First-principles data

gaseous SnH3Et⁺, doublet, in loosely held pieces, cation of: ethyltrihydridotin; ωB97X-D3(BJ); smallest Sn–H separation 1.725 Å; smallest Sn–C separation 2.178 Å
gaseous SnH2(thf)⁻, doublet, in loosely held pieces, anion of: dihydrido(tetrahydrofuran)tin; ωB97X-D3(BJ); smallest Sn–H separation 1.799 Å; distance between Sn and O 5.417 Å